{"compound": "monoclinic TaMoSe4", "space_group": "Pm, no. 6", "system": "atomically thin sheet, 1-layer-thick film", "method": "HSE06+D3(BJ)", "theoretical band gap [eV]": 0.00}
{"compound": "Ni6CuIn5", "space_group": "P-6m2", "method": "LDA", "electronic density of states near the Fermi level (within about 0.4 eV) [states/eV per atom]": 0.585}
{"compound": "(110) Heusler HfNi2Al surface", "space_group": "Fm-3m, no. 225", "system": "slab thickness = 6.4 Å", "method": "PBEsol", "mean NN distance [Å]": 2.520, "z_max − z_min of the slab's atomic positions [Å]": 4.386, "smallest interatomic separation [Å]": 2.469}
{"compound": "rhombohedral Na2ScO6I", "space_group": "R-3, no. 148", "method": "r2SCAN", "theoretical band gap [eV]": 3.08}